With HISS + transition-state theory with a kT/h prefactor, we obtain for a-Al2O3/a-InGa3Zn2O8 interface with a nearby oxygen vacancy (0.4 Å into the amorphous Al2O3 from interface 2, total charge +1, reaction: H in the O vacancy → the vacancy + H on a nearby anion) (remark: one path at one site in one model; not checked against measurements) a log10(k_forward [s⁻¹]), ZPE included, at 125 °C of -9.8 and a log10(k_forward [s⁻¹]), ZPE included, at 400 °C of -0.3.